diffusion of Mn within the plane of the Σ3 (111)/[1-10] symmetric tilt GB of FCC Cu / RPBE (remark: the same calculation in r2SCAN missed its lab check) / ΔE_sub of Mn relative to the most stable Mn state there 0.00 eV / relative energy of the substitutional Mn–vacancy pair on Cu sites, referenced to the most stable Mn state there 1.01 eV